DFT results

Hg2CdSe2Te(110) surface (Cmc21), 19.8 Å film by r2SCAN meta-GGA => calculated band gap 0.64 eV
MoInO4F (C2/m), P_O (site 3 of 3), 1 in 16 by DFT (PBEsol) => substitution energy 4.98 eV
Pd6ScMg (P4/mmm), neutral Mg_Pd (next to 8 Pd and 4 Sc), 32-atom cell by DFT (PBEsol) => density of states within about 0.4 eV of the Fermi level 0.722 states/eV per atom
CuNa2CsO2 (I4/mmm), neutral V_Cu, 30-atom cell by DFT (PBEsol) => calculated widest gap near the Fermi level 1.834 eV, calculated gap between filled and empty levels 0.000 eV
PtMoHf2Si2 (Pmn21) by PET-MAD-S 1.6 (machine-learned potential) => bulk modulus 177 GPa
Zn2Cd2MgO5 (I-4m2), neutral Li_i, 50-atom cell, from the pure elements by DFT (PBEsol) => defect formation energy -1.41 eV
In2Ga4BP7 (Cm) by WC => calculated widest gap near the Fermi level 0.740 eV, calculated gap between filled and empty levels 0.740 eV
Cd5STe4 (Imm2), (100) surface, 9.0 Å film by HISS => calculated smallest direct gap 2.566 eV
ZrHf2S4Se2 (C2), nanosheet, 3 layers by HSEsol => calculated smallest direct gap 2.072 eV
Co3RhRu2 (P3m1) by r2SCAN meta-GGA => density of states within about 0.2 eV of the Fermi level 0.932 states/eV per atom, spin polarisation near the Fermi level -22.43 %, shear modulus (Hill average) 113.0 GPa, Young's modulus (Hill average) 295.2 GPa, elastic constant C11 418.7 GPa, elastic constant C12 180.4 GPa
WPt5Cu4 (P4/mmm) by DFT (PBEsol) => elastic constant C33 270.9 GPa, elastic constant C44 120.8 GPa, Poisson's ratio (Hill average) 0.332, longitudinal speed of sound in a polycrystal 4.556 km/s, transverse speed of sound in a polycrystal 2.287 km/s, elastic Debye temperature 319.8 K
Ga2MnSbO8 (Cmmm) by r2SCAN+rVV10 => density of states within about 0.4 eV of the Fermi level 0.255 states/eV per atom, spin polarisation near the Fermi level 74.21 %, largest spin moment on one atom 2.411 μB